Calculated properties

Calculations on PbSrTi2O6 [Fm-3m] with LDA yield a calculated direct band gap of 1.911 eV.